1. ordered In0.2Ga0.8As0.4Sb0.6 [Imm2], biaxial ε∥ = -1%, (001) plane: r2SCAN lowest optical phonon frequency at Γ (imaginary shown as negative) 41.92 cm^-1
2. HfN3NbTi [P312]: BEEF-vdW near-Fermi-level density of states (DOS, window half-width ≈ 0.4 eV) 0.544 states/eV per atom